Relaxed structures from a DFT study of the etch step CF4(g) → CF2 (on 1 W) + 2 F (each on 1 W) (CF4 breaking its C-F bond) on bare W(110)

They can include metastable forms and reference structures, such as a clean host or a free molecule. Learned potentials proposed many of the starting structures, and made any amorphous part.

A slab (CF4W64), relaxed in r2SCAN+rVV10 with the first 32 atoms held:
69
Lattice="10.9511 0 0 -3.6504 10.3248 0 0 0 27.5" pbc="T T F"
W 0.913 1.291 6
W 3.65 1.291 6
W 6.388 1.291 6
W 9.126 1.291 6
W 0 3.872 6
W 2.738 3.872 6
W 5.475 3.872 6
W 8.213 3.872 6
W -0.913 6.453 6
W 1.825 6.453 6
W 4.563 6.453 6
W 7.301 6.453 6
W -1.825 9.034 6
W 0.913 9.034 6
W 3.65 9.034 6
W 6.388 9.034 6
W 0 0 8.235
W 2.738 0 8.235
W 5.476 0 8.235
W 8.213 0 8.235
W -0.913 2.581 8.235
W 1.825 2.581 8.235
W 4.563 2.581 8.235
W 7.301 2.581 8.235
W -1.825 5.162 8.235
W 0.913 5.162 8.235
W 3.65 5.162 8.235
W 6.388 5.162 8.235
W -2.738 7.744 8.235
W 0 7.744 8.235
W 2.738 7.744 8.235
W 5.475 7.744 8.235
W 0.913 1.291 10.479
W 3.651 1.291 10.479
W 6.388 1.291 10.479
W 9.126 1.29 10.478
W 0 3.872 10.478
W 2.738 3.872 10.478
W 5.476 3.872 10.479
W 8.214 3.872 10.478
W -0.912 6.453 10.479
W 1.825 6.453 10.478
W 4.563 6.453 10.478
W 7.3 6.453 10.478
W -1.826 9.034 10.479
W 0.913 9.034 10.479
W 3.65 9.034 10.479
W 6.388 9.035 10.478
W 0 0.001 12.641
W 2.738 0.001 12.642
W 5.476 -0.001 12.642
W 8.214 -0.001 12.642
W -0.913 2.581 12.641
W 1.825 2.581 12.642
W 4.562 2.58 12.641
W 7.3 2.578 12.639
W -1.823 5.162 12.64
W 0.914 5.163 12.641
W 3.648 5.162 12.639
W 6.386 5.161 12.643
W -2.738 7.746 12.639
W 0.001 7.744 12.642
W 2.739 7.743 12.643
W 5.475 7.745 12.638
F 6.479 5.127 15.895
F 8.614 5.41 16.135
F 7.27 7.094 16.331
C 7.419 5.799 16.554
F 7.303 5.554 17.846

A slab (CF4W64), relaxed in r2SCAN+rVV10 with the first 32 atoms held:
69
Lattice="10.9511 0 0 -3.6504 10.3248 0 0 0 27.5" pbc="T T F"
W 0.913 1.291 6
W 3.65 1.291 6
W 6.388 1.291 6
W 9.126 1.291 6
W 0 3.872 6
W 2.738 3.872 6
W 5.475 3.872 6
W 8.213 3.872 6
W -0.913 6.453 6
W 1.825 6.453 6
W 4.563 6.453 6
W 7.301 6.453 6
W -1.825 9.034 6
W 0.913 9.034 6
W 3.65 9.034 6
W 6.388 9.034 6
W 0 0 8.235
W 2.738 0 8.235
W 5.476 0 8.235
W 8.213 0 8.235
W -0.913 2.581 8.235
W 1.825 2.581 8.235
W 4.563 2.581 8.235
W 7.301 2.581 8.235
W -1.825 5.162 8.235
W 0.913 5.162 8.235
W 3.65 5.162 8.235
W 6.388 5.162 8.235
W -2.738 7.744 8.235
W 0 7.744 8.235
W 2.738 7.744 8.235
W 5.475 7.744 8.235
W 0.913 1.291 10.479
W 3.651 1.291 10.479
W 6.388 1.29 10.479
W 9.126 1.29 10.479
W 0 3.872 10.479
W 2.738 3.872 10.479
W 5.476 3.872 10.479
W 8.214 3.872 10.478
W -0.912 6.453 10.479
W 1.825 6.453 10.478
W 4.563 6.453 10.477
W 7.301 6.452 10.479
W -1.825 9.034 10.479
W 0.912 9.034 10.479
W 3.65 9.035 10.478
W 6.388 9.034 10.479
W 0 0 12.642
W 2.738 0 12.643
W 5.475 0 12.642
W 8.213 0 12.642
W -0.913 2.581 12.642
W 1.825 2.581 12.642
W 4.562 2.58 12.641
W 7.301 2.579 12.639
W -1.823 5.163 12.639
W 0.912 5.163 12.642
W 3.649 5.162 12.639
W 6.388 5.162 12.643
W -2.737 7.744 12.642
W 0 7.744 12.642
W 2.738 7.744 12.64
W 5.476 7.745 12.638
F 6.442 4.987 15.933
F 4.522 5.954 16.199
C 5.552 5.407 16.827
F 5.137 4.379 17.546
F 6.116 6.305 17.614
